a-IGZO (Ga:In:Zn = 39:39:22); r2SCAN with HSE06's shift (remark: a learned potential made the glass); refractive index at 633 nm: 2.020
a-IGTO (In:Ga:Sn = 48:32:20); r2SCAN with HSE06's shift (remark: a learned potential made the glass); refractive index at 633 nm: 2.058
a-SiN$_{0.064}$ (mass density 2.399 g cm⁻³); r2SCAN with HSE06's shift (remark: a learned potential made the glass; this method failed a lab check: refractive index); refractive index at 633 nm: 4.282
a-Zn$_{29.2}$Si$_8$Ga$_{7.1}$O$_{55.8}$; r2SCAN with HSE06's shift (remark: a learned potential made the glass); refractive index at 633 nm: 1.855
a-Si$_{0.384}$B$_{0.479}$N$_{0.137}$:H (27 at.% H, mass density 2.365 g cm⁻³); r2SCAN with HSE06's shift (remark: a learned potential made the glass; this method failed a lab check: refractive index); refractive index at 633 nm: 3.163
a-SiC$_{1.474}$N$_{0.158}$ (mass density 2.334 g cm⁻³); r2SCAN with HSE06's shift (remark: a learned potential made the glass; this method failed a lab check: refractive index); refractive index at 633 nm: 2.787
a-(In$_{0.57}$Ga$_{0.33}$Al$_{0.1}$)$_2$O$_3$; r2SCAN with HSE06's shift (remark: a learned potential made the glass); refractive index at 633 nm: 2.011
amorphous B43N30H27 at 2.879 g/cm³; r2SCAN with HSE06's shift (remark: a learned potential made the glass; this method failed a lab check: refractive index); refractive index at 633 nm: 2.409
a-In$_{26.8}$Hf$_{11}$O$_{62.2}$; r2SCAN with HSE06's shift (remark: a learned potential made the glass); refractive index at 633 nm: 2.095
a-Zn$_{24.4}$Sn$_{10.7}$Ga$_{7.7}$O$_{57.3}$; r2SCAN with HSE06's shift (remark: a learned potential made the glass); refractive index at 633 nm: 2.051
amorphous Zn50In39Sn11 oxide; r2SCAN with HSE06's shift (remark: a learned potential made the glass); refractive index at 633 nm: 2.134
amorphous Si91C9 at 2.293 g/cm³; r2SCAN with HSE06's shift (remark: a learned potential made the glass; this method failed a lab check: refractive index); refractive index at 633 nm: 4.017
a-IGZO (Zn:In:Ga = 48:40:12); r2SCAN with HSE06's shift (remark: a learned potential made the glass); refractive index at 633 nm: 2.094
amorphous Si-doped In$_2$O$_3$ (10 cation % Si); r2SCAN with HSE06's shift (remark: a learned potential made the glass); refractive index at 633 nm: 2.081
amorphous Ga50Zn27In23 oxide; r2SCAN with HSE06's shift (remark: a learned potential made the glass); refractive index at 633 nm: 1.985
amorphous Si41B24Al18La17 oxynitride with 18% N; r2SCAN with HSE06's shift (remark: a learned potential made the glass); refractive index at 633 nm: 1.716
a-Sn$_{11.9}$In$_{11.1}$Zn$_{9.5}$Ga$_{7.1}$O$_{60.5}$; r2SCAN with HSE06's shift (remark: a learned potential made the glass); refractive index at 633 nm: 2.066
a-ITZO (In:Zn:Sn = 50:38:12); r2SCAN with HSE06's shift (remark: a learned potential made the glass); refractive index at 633 nm: 2.139
amorphous In43Zn39Sn18 oxide; r2SCAN with HSE06's shift (remark: a learned potential made the glass); refractive index at 633 nm: 2.114
amorphous In36Sn34Si30 oxide; r2SCAN with HSE06's shift (remark: a learned potential made the glass); refractive index at 633 nm: 1.895
amorphous Sn58Ga22Al20 oxide; r2SCAN with HSE06's shift (remark: a learned potential made the glass); refractive index at 633 nm: 1.975
a-Zn$_{19.6}$In$_{11.1}$Hf$_{6.4}$Ga$_{5.5}$O$_{57.4}$; r2SCAN with HSE06's shift (remark: a learned potential made the glass); refractive index at 633 nm: 2.050
amorphous Si54H46 at 2.156 g/cm³; r2SCAN with HSE06's shift (remark: a learned potential made the glass; this method failed a lab check: refractive index); refractive index at 633 nm: 3.467
a-ITZO (In:Sn:Zn = 58:21:21); r2SCAN with HSE06's shift (remark: a learned potential made the glass); refractive index at 633 nm: 2.124